| Formula | Symmetry | Case | Method | Result |
|---|---|---|---|---|
| Sr2Mg2HfScPt4 | C222 | - | mBEEF | N(E) within ~0.4 eV of E_F 0.542 states/eV per atom; mixing energy relative to SrMgScPt₂ and SrMgHfPt₂ in the I-4m2 structure -9.476 meV atom⁻¹ |
| Cu2SiTe3 | Cm | - | DFT (PBEsol) | N(E) within ~0.4 eV of E_F 0.184 states/eV per atom; maximum phonon frequency at Γ (simulation cell) 350.1 cm⁻¹ |
| VCoAs | P4/nmm | - | DFT (PBEsol) | N(E) within ~0.4 eV of E_F 1.055 states/eV per atom; maximum phonon frequency at Γ (simulation cell) 330.3 cm⁻¹ |
| TaZrC2 | P-6 | - | r2SCAN meta-GGA | N(E) within ~0.4 eV of E_F 0.471 states/eV per atom |
| InScO₂ | C2/m, No. 12 | - | DFT (PBEsol) | N(E) within ~0.4 eV of E_F 0.314 states/eV per atom; maximum phonon frequency at Γ (simulation cell) 596.0 cm⁻¹ |
| Sr₂MnO₃ | C2/m, No. 12 | - | HSE06 hybrid DFT | N(E) within ~0.4 eV of E_F 0.088 states/eV per atom; degree of spin polarisation around E_F 6.22 %; max. atomic spin moment m_s 3.307 μB |
| Fe₈Co₂GaSn | I4/mmm, No. 139 | - | PBEsol+SOC | N(E) within ~0.4 eV of E_F 0.903 states/eV per atom; max. atomic spin moment m_s 2.647 μB; highest atom-resolved orbital moment m_L in absolute value 0.086 μB |
| ZrTiAl2 | P4/mmm | - | HSE06 hybrid DFT | N(E) within ~0.4 eV of E_F 0.593 states/eV per atom |
| Lu₂ScSn₃O₆ | C2/m, No. 12 | - | MS-PBEl | N(E) within ~0.4 eV of E_F 0.125 states/eV per atom |
| Mn₂Ni₃Cu | P4/mmm, No. 123 | - | PBEsol+SOC | N(E) within ~0.4 eV of E_F 0.979 states/eV per atom; max. atomic spin moment m_s 2.704 μB; highest atom-resolved orbital moment m_L in absolute value 0.015 μB |
| HfWTiN₃ | P-3m1, No. 164 | at the lattice parameters of HfZrTiN₃ | HSEsol | N(E) within ~0.4 eV of E_F 0.390 states/eV per atom |
| SnPbSi₂ | R3m, No. 160 | - | r2SCAN meta-GGA | N(E) within ~0.4 eV of E_F 0.182 states/eV per atom; polycrystalline shear modulus in the Voigt-Reuss-Hill approximation 25.99 GPa; polycrystalline Young's modulus (Hill) 66.95 GPa; second-order elastic constant C11 86.91 GPa; second-order elastic constant C12 35.25 GPa; second-order elastic constant C13 32.41 GPa |
| Lu₆As₂PSb₃ | C2/m, No. 12 | at the lattice parameters of La₆As₂PSb₃ | HSE06 hybrid DFT | N(E) within ~0.4 eV of E_F 0.059 states/eV per atom |
| ordered Ta₂.₅Nb₀.₅Ru | I4/mmm, No. 139 | - | r2SCAN meta-GGA | N(E) within ~0.4 eV of E_F 0.517 states/eV per atom; maximum phonon frequency at Γ (simulation cell) 240.8 cm⁻¹; mixing energy relative to Ta₃Ru and Nb₃Ru in the P4/mmm structure -8.311 meV atom⁻¹ |
| Y3Zr3Sb2As4 | P-1 | - | DFT (PBEsol) | N(E) within ~0.4 eV of E_F 0.431 states/eV per atom; polycrystalline shear modulus in the Voigt-Reuss-Hill approximation 51.40 GPa; polycrystalline Young's modulus (Hill) 130.6 GPa; maximum phonon frequency at Γ (simulation cell) 239.2 cm⁻¹; mixing energy relative to YZrSb₂ and YZrAs₂ in the R-3m structure 21.65 meV atom⁻¹; Hill-averaged Poisson ratio 0.271 |
| FeSi | Pm-3m | - | WC | N(E) within ~0.4 eV of E_F 0.484 states/eV per atom |
| Ba2SnBi | P4/mmm | - | DFT (PBEsol) | N(E) within ~0.4 eV of E_F 0.538 states/eV per atom; maximum phonon frequency at Γ (simulation cell) 121.6 cm⁻¹ |
| LaMnRuP₂ | I-4m2, No. 119 | - | DFT-LDA | N(E) within ~0.4 eV of E_F 0.631 states/eV per atom |
| Ta₂Rh₂In | I4/mmm, No. 139 | - | r2SCAN meta-GGA | N(E) within ~0.4 eV of E_F 0.622 states/eV per atom |
| 1T-titanium diselenide | - | - | vdW-DF3-opt2 | N(E) within ~0.4 eV of E_F 0.390 states/eV per atom |
| TiNbN | P4/nmm, No. 129 | - | DFT (PBEsol) | N(E) within ~0.4 eV of E_F 0.573 states/eV per atom; maximum phonon frequency at Γ (simulation cell) 608.2 cm⁻¹ |
| V₂Pt₃Zn | P4/mmm, No. 123 | - | r2SCAN meta-GGA | N(E) within ~0.4 eV of E_F 0.621 states/eV per atom |
| ordered ZrIn₀.₅Al₀.₅ | P4/mmm, No. 123 | - | r2SCAN meta-GGA | N(E) within ~0.4 eV of E_F 0.622 states/eV per atom |
| Ir₂Cu₂Pd | C2/m, No. 12 | - | AM05 | N(E) within ~0.4 eV of E_F 0.794 states/eV per atom |
| Sc6NiRu2Ir3 | C2/m | +3% uniaxial strain along [010] | r2SCAN+SOC | N(E) within ~0.4 eV of E_F 0.345 states/eV per atom; elastic strain energy 9.447 meV atom⁻¹; σ_uniaxial (tensile > 0) 6.076 GPa |
| Sr₂Au₂ZnSi₅ | Amm2, No. 38 | - | vdW-DF | N(E) within ~0.4 eV of E_F 0.350 states/eV per atom |
| FeCoB | Ima2 | - | HSE06 hybrid DFT | N(E) within ~0.4 eV of E_F 0.311 states/eV per atom; degree of spin polarisation around E_F -37.02 %; max. atomic spin moment m_s 3.186 μB |
| Y₂ZnIn | P4/mmm, No. 123 | - | rVV10 | N(E) within ~0.4 eV of E_F 0.706 states/eV per atom |
| TaNb₂P₅ | Cmc2₁, No. 36 | - | r2SCAN meta-GGA | N(E) within ~0.4 eV of E_F 0.464 states/eV per atom |
| Ti₈CN | Fm-3m, No. 225 | - | DFT (PBEsol) | N(E) within ~0.4 eV of E_F 1.175 states/eV per atom; polycrystalline shear modulus in the Voigt-Reuss-Hill approximation 80.71 GPa; polycrystalline Young's modulus (Hill) 208.0 GPa; maximum phonon frequency at Γ (simulation cell) 629.6 cm⁻¹; mixing energy relative to Ti₄N and Ti₄C in the Pm-3m structure -4.705 meV atom⁻¹; Hill-averaged Poisson ratio 0.289 |
| Ta₃AlC₂ MAX phase | - | pressure: 8 GPa | r2SCAN meta-GGA | N(E) within ~0.4 eV of E_F 0.153 states/eV per atom |
| tin disulfide | I4/mcm, No. 140 | - | DFT (PBEsol) | N(E) within ~0.4 eV of E_F 0.085 states/eV per atom |